Simulation summary

[LAK on r2SCAN geometries] low-density a-InGaZnO4 (ρ = 4.75 g/cm³), O atom (bonded to 1 In and 2 Ga; 3.03 Å from the defect) at an O vacancy holding two H (charge +2; as one H on metal and a hydroxyl; the missing O was bonded to 2 In and 1 Zn; nearest metals In at 2.0 Å, Zn at 2.5 Å, Zn at 2.8 Å, Zn at 3.7 Å and Ga at 4.0 Å) (remark: such values missed their lab check; a learned potential made the glass; includes a lasting rearrangement of the glass): oxygen-17 quadrupolar coupling C_Q = 4.22 MHz